formula, space group, functional, remark, result
AlNiRh14, "P4/mmm, no. 123", r²SCAN, -, Ni 3d PDOS at E_F (states/eV/Ni atom) 1.15; Rh 4d PDOS at E_F (states/eV/Rh atom) 1.12; Al 3p PDOS at E_F (states/eV/Al atom) 0.11
PtSn2Sr, "P2_1/m, no. 11", r²SCAN, -, stiffness matrix element C46 0.1 GPa
C14H18N2O4, "P-1, no. 2", r2SCAN+rVV10, -, mean atoms-in-molecules (AIM) charge on C 0.34 e; mean atoms-in-molecules (AIM) charge on H 0.14 e; mean atoms-in-molecules (AIM) charge on O -1.27 e; mean atoms-in-molecules (AIM) charge on N -1.10 e
LuO6Pa2, "Immm, no. 71", r²SCAN, -, spectral reflectance R(λ) at 450 nm 15 %; spectral reflectance R(λ) at 550 nm 13 %; spectral reflectance R(λ) at 633 nm 12 %; spectral reflectance R(λ) at 650 nm 11 %
AgBr4GaHg, "I-4, no. 82", r2SCAN+rVV10 shifted to the HSE06 gap, -, long-wavelength index of refraction 2.18; clamped-ion dielectric permittivity ε(∞) 4.77; index of refraction n for 589 nm light 2.32; long-wavelength Δn 0.172; birefringence at 589 nm 0.285; energy at which direct absorption first reaches 1 per micrometre 2.91 eV
Ba2CaWO6, Fm-3m, r²SCAN, -, m*_DOS (electrons) 2.2 m0; effective density of states in the conduction band at 300 K 8.5e+19 per cm³; energy separation to the next conduction band 0.89 eV; hole effective mass 2.5 m0; m_dh* 8.0 m0; N_V (300 K) 5.7e+20 per cm³
AcF8LaLi2, "I-4, no. 82", r²SCAN, -, occupation n_5d per La atom 0.9; DOS-weighted average of E − E_VBM over occupied La 5d states -1.72 eV; occupation n_4f per La atom 0.2; DOS-weighted average of E − E_VBM over occupied La 4f states -0.99 eV; occupation n_6d per Ac atom 0.8; DOS-weighted average of E − E_VBM over occupied Ac 6d states -1.68 eV
Nb2Ta5, "I4/mmm, no. 139", r²SCAN, -, first-neighbor distance r(Nb–Nb) 2.85 Å; nearest-neighbour bond length d(Ta–Nb) 2.86 Å; first-neighbor distance r(Ta–Ta) 2.86 Å
Br9Cs3Pu2Sr, "P-3m1, no. 164", r2SCAN+rVV10, -, ΔH_f -2.0 eV atom⁻¹
BaMg2AuIn, I4mm, r²SCAN, -, mean Bader basin volume V_Bader of Ba 29.1 Å³; mean Bader basin volume V_Bader of Mg 9.7 Å³; mean Bader basin volume V_Bader of Au 44.2 Å³; mean Bader basin volume V_Bader of In 45.4 Å³
Sc2Mo2C3, C2/m, r²SCAN, -, stiffness matrix element C46 -10.2 GPa
Ni3SrZn9, "C2/m, no. 12", r²SCAN, -, bulk modulus B_0 97 GPa
C14H8N4S6, P-1, r2SCAN+rVV10 shifted to the HSE06 gap, -, index of refraction at 38° to the b-axis for a wavelength of 589 nm 1.72; refractive index at 589 nm in a direction 56° from the a axis 2.04; refractive index at 33° from [001] at a wavelength of 589 nm 2.30
Rb2LiDyBr6, Fm-3m, r2SCAN+rVV10, 4f levels left out, "rate of change of the band gap with pressure -39.7 meV/GPa; computed change in band gap per unit volumetric strain 0.91 eV; computed direct band gap deformation potential ∂E_g,dir/∂ln V 0.91 eV; B 22.8 GPa"
AlTa4Se8, F-43m, r²SCAN, -, spectral reflectance R(λ) at 450 nm 28 %; spectral reflectance R(λ) at 550 nm 33 %; spectral reflectance R(λ) at 633 nm 34 %; spectral reflectance R(λ) at 650 nm 36 %
LiBaCeTe3, Cmcm, r2SCAN+rVV10, -, nearest-neighbour bond length d(Li–Te) 2.76 Å; nearest-neighbour bond length d(Ce–Te) 3.16 Å; nearest-neighbour bond length d(Ba–Te) 3.48 Å